Computed values

According to DFT (r2SCAN), Zr$_5$Ni$_2$Al (space group I4/mmm) (remark: metallic, and in good metals electrons carry most of the heat) has a bulk over shear modulus of 2.54, a longitudinal sound speed of 5.07 km/s, a transverse sound speed of 2.57 km/s, a mean sound speed of 2.88 km/s, a Debye temperature of 324 K and a minimum lattice thermal conductivity of 0.81 W/(m K).

At the r²SCAN+U level, Zn$_2$FeCr$_3$O$_8$ (space group R$\bar{3}$m) shows a bulk over shear modulus of 2.52, a longitudinal sound speed of 7.46 km/s, a transverse sound speed of 3.80 km/s, a mean sound speed of 4.26 km/s, a Debye temperature of 580 K and a minimum lattice thermal conductivity of 1.8 W/(m K).